Task: estimate the HSE06-D3(BJ)//r²SCAN+rVV10 with a ωB97M-V cluster correction result for the reaction P(SiH3)3(g) + Cl* → P(SiH3)2* + SiH3Cl(g) (exchange with a surface group; the two bonds swap partners) at a surface Si atom on Cl-passivated Si(111) (calculated in a cell of 1.15 square nanometers) (remark: not checked against measurements).
Answer: reactant adsorption energy (negative if bound) -0.42 eV, ΔE_rxn (separated reactants → separated products) 0.47 eV, energy change on going from infinitely separated reactants to surface-bound products, before any desorb 0.19 eV and volatile by-product desorption energy 0.29 eV